Crystal  Symmetry  Case  Method  Result
Rb2Pd3S4  Fmmm, No. 69  H interstitial (H_i)  r2SCAN, against HSE06's band edges  donor level below the CBM 0.93 eV; deepest defect level measured from the nearest band edge 0.93 eV; H⁺ interstitial formation energy at the top of the valence band (chemical potential from H2 gas) 0.52 eV
NaBa31Ti7PN32  P1, No. 1  -  r2SCANh  theoretical E_gap 1.67 eV
Nb4V12Au8C11  P3m1, No. 156  -  r2SCAN  E_f -0.46 eV per atom
cubic Na2WO4  -  -  r2SCAN+U  magnetic moment 0.00 μB per atom
K4O(SO4)  P21/m  -  r2SCAN+rVV10  E_f -1.77 eV per atom
ordered ThMg0.5Zn0.5AsN  P-4m2, No. 115  -  r2SCANh  E_f -1.46 eV per atom
BaCaSi  Pnma, No. 62  -  r2SCAN+rVV10  ρ 3.49 g/cc; formation energy with respect to competing phases -39 meV atom⁻¹; cohesive energy Ec 3.64 eV per atom
Pb3MgS4  R-3m, No. 166  -  r2SCAN+rVV10  shear modulus 33 GPa; Young's modulus E 84 GPa